Computed values

gas-phase dissociation TeEtF → TeEt + F
functional: CCSD(T)//ωB97X-D3(BJ)
remark: not checked against measurements
dissociation energy at 0 K: 3.61 eV

removal of one oxygen atom from an isolated CoOF$_{2}$ molecule to leave CoF$_{2}$
functional: ωB97M-V//ωB97X-D3(BJ)
remark: not checked against measurements; unsure, as CCSD(T) disagrees
dissociation energy at 0 K: 1.41 eV

the gas-phase dissociation Ga(C5Me5)Me → Ga(C5Me5) + CH3
functional: B2GP-PLYP-D3(BJ)//ωB97X-D3(BJ)
remark: not checked against measurements
dissociation energy at 0 K: 0.32 eV

reaction BaO(g) → Ba(g) + O(g)
functional: CCSD(T)//ωB97X-D3(BJ)
remark: not checked against measurements
dissociation energy at 0 K: 5.55 eV